Computed values

A Cu interstitial defect (Cuᵢ) in low quartz (silica) (charge 0, spin 1/2, about C2 symmetry, nucleus: O with 2 Si at 1.60 to 1.71 Å, 2.5 Å from the atom with the most spin, mean of 2 alike) was studied in r2SCAN on HSE06 geometries (remark: this charge is never the stable one), where its oxygen-17 quadrupole coupling constant (QCC) equals -4.43 MHz and its ∫(ρ↑ − ρ↓) dV over the atom's Voronoi cell equals 0.154 electrons.